Simulation summary

SnHf2C MAX phase
functional: r2SCAN+rVV10
average volume per atom: 17.1 Å^3/atom

film of SrMg2Bi2(0001) [P-3m1] on Rb2SnCl6(111) [Fm-3m]
functional: r2SCAN+rVV10
work of separation (WoS): 0.616 J/m²
shortest interatomic distance across the interface: 2.28 Å
dipole potential step across the interface: -1.31 eV

WSe2 on HfNCl
functional: HSE06 with r2SCAN's spin-orbit shift
calculated Eg(bottom layer): 3.37 eV
calculated Eg(top layer): 1.72 eV

film of In(101) [I4/mmm] on YGa2(10-11) [P6/mmm]
functional: r2SCAN+rVV10
work of separation (WoS): 1.50 J/m²
shortest interatomic distance across the interface: 2.74 Å
contact potential difference (CPD): -0.153 eV

film of TiC(100) [Fm-3m] on ZnTe(100) [F-43m]
functional: r2SCAN+rVV10
shortest interatomic distance across the interface: 2.03 Å
dipole potential step across the interface: -0.427 eV

orthorhombic Mn6UGe6 (#71)
functional: r2SCAN meta-GGA
average volume per atom: 14.8 Å^3/atom

film of LaS(100) [Fm-3m] on W(110) [Im-3m]
functional: r2SCAN+rVV10
work of separation (WoS): 1.92 J/m²
shortest interatomic distance across the interface: 2.66 Å
contact potential difference (CPD): -2.95 eV

ScN(100) [Fm-3m]/CuInO2(01-12) [R-3m] heterostructure
functional: r2SCAN+rVV10 with HSE06 band edges
valence band offset ΔEv (positive if lower in the substrate): 0.485 eV
conduction band offset ΔEc (positive if lower in the substrate): -0.278 eV

Fd-3m TiW(111) [bcc (111)] on I4/mmm TiAl3(001)
functional: r2SCAN+rVV10
work of separation (WoS): 4.12 J/m²
shortest interatomic distance across the interface: 2.51 Å
contact potential difference (CPD): 0.124 eV

ZrGeTe4(010) [Cmc21]/Li3Sb(110) [Fm-3m] heterostructure
functional: r2SCAN+rVV10 with HSE06 band edges
valence band offset ΔEv (positive if lower in the substrate): -0.268 eV
conduction band offset ΔEc (positive if lower in the substrate): -0.658 eV

Cd/AlP(001) metal-semiconductor junction
functional: r2SCAN with HSE06 band edges
remark: this method failed a lab check: a barrier's change between two contacts on one III–V crystal; this method failed a lab check: a barrier's change between two nitrides or other such compounds on Si or Ge
Schottky barrier Φn: 1.22 eV
Schottky barrier Φp: 1.04 eV

film of NiSi(001) [Pnma] on TaS3(10-1) [P21/m]
functional: r2SCAN+rVV10
work of separation (WoS): 0.863 J/m²
shortest interatomic distance across the interface: 2.15 Å
contact potential difference (CPD): -0.236 eV

AlGaN (31.25% Al)–AlGaN (25% Al) heterointerface, pseudomorphic on GaN(0001)
functional: HSE06 + SOC
remark: this method failed a lab check: barrier for holes
valence band offset ΔEv (positive if lower in the second layer): -0.0395 eV

film of NbN(100) [Fm-3m] on CsBr(100) [Pm-3m]
functional: r2SCAN+rVV10
remark: this method failed a lab check: work of separation
work of separation (WoS): 0.406 J/m²

P63/mcm Mn5Ge3(0001) on R-3m RbErO2(0001)
functional: r2SCAN+rVV10
remark: this method failed a lab check: work of separation
work of separation (WoS): 1.09 J/m²

Pm-3m ScAl3(111) on P-6m2 WC(11-20), fit 2
functional: r2SCAN+rVV10
work of separation (WoS): 4.06 J/m²
shortest interatomic distance across the interface: 2.13 Å
contact potential difference (CPD): -0.438 eV

film of K2PdCl6(111) [Fm-3m] on Si(111) [Fd-3m]
functional: r2SCAN+rVV10
shortest interatomic distance across the interface: 2.13 Å

monoclinic Ni3MnGe2(10-1) slab (#11)
functional: r2SCAN meta-GGA
work function: 4.58 eV

MgO(100) [Fm-3m] with a ZrIr3(100) [Pm-3m] overlayer
functional: r2SCAN+rVV10 with HSE06 band edges
remark: this method failed a lab check: a barrier's change between two metals on one substrate
Schottky barrier Φn: 3.56 eV
Schottky barrier Φp: 3.13 eV

LaOCl on HfNCl
functional: r2SCAN+rVV10
interlayer adhesion energy: 11.4 meV Å⁻²
interlayer distance d: 3.28 Å
interlayer dipole step: 0.0122 eV

film of InGaSb2(100) [P-4m2] [zincblende (110)] on AlTaO4(010) [Pbcn]
functional: r2SCAN+rVV10
work of separation (WoS): 0.432 J/m²
shortest interatomic distance across the interface: 2.39 Å
dipole potential step across the interface: -0.128 eV

1L-YOI/1L-ZrNBr
functional: r2SCAN+rVV10
interlayer adhesion energy: 11.8 meV Å⁻²
interlayer distance d: 3.71 Å
interlayer dipole step: 0.00743 eV

film of CdS(110) [F-43m] on LiC(112) [Immm]
functional: r2SCAN+rVV10
work of separation (WoS): 0.967 J/m²
shortest interatomic distance across the interface: 2.28 Å
dipole potential step across the interface: 1.01 eV

film of V2GaC(0001) [P63/mmc] on WC(10-10) [P-6m2], coincidence cell 3
functional: r2SCAN+rVV10
work of separation (WoS): 6.57 J/m²
shortest interatomic distance across the interface: 1.90 Å
contact potential difference (CPD): -0.569 eV

film of Ag(110) [Fm-3m] on CaSnO3(001) [Pnma], coincidence cell 2
functional: r2SCAN+rVV10
remark: this method failed a lab check: work of separation
work of separation (WoS): 1.08 J/m²

film of HoRh(111) [Pm-3m] on Mg2NF(100) [I41/amd], coincidence cell 2
functional: r2SCAN+rVV10
shortest interatomic distance across the interface: 2.09 Å
dipole potential step across the interface: 1.55 eV

Pm-3m TlBr(110) on P63/mmc MoTe2(0001), fit 2
functional: r2SCAN+rVV10
work of separation (WoS): 0.346 J/m²
shortest interatomic distance across the interface: 3.74 Å
dipole potential step across the interface: 0.0695 eV

P6/mmm ZrB2(0001) on F-43m ZnSe(111)A, fit 3
functional: r2SCAN+rVV10 with HSE06 band edges
remark: this method failed a lab check: a barrier's change between two metals on one substrate
Schottky barrier Φn: 0.299 eV
Schottky barrier Φp: 2.04 eV

Ga2O3(010) (β-gallia structure) with a Zn(0001) overlayer
functional: r2SCAN+rVV10
remark: this method failed a lab check: a work of adhesion's change between two substrates
interfacial cleavage energy: 1.26 J/m²
effective work of adhesion min(W_sep, 2γ_metal): 1.15 J/m²

tetragonal In3CuP2S2 (#115)
functional: r2SCAN meta-GGA
elastic shear modulus: 30 GPa
elastic modulus: 79 GPa

ZnO–Mg0.3125Cd0.0625Zn0.625O heterointerface, pseudomorphic on ZnO(0001)
functional: HSE06 + SOC
conduction band offset ΔEc (positive if lower in the first layer): 0.280 eV
calculated Eg(first layer): 2.47 eV
calculated Eg(second layer): 2.89 eV

WSe2 on HfNI
functional: r2SCAN+rVV10 with HSE06 band edges
remark: this method failed a lab check: barrier for holes
valence band offset ΔEv (positive if lower in the top layer): 0.00433 eV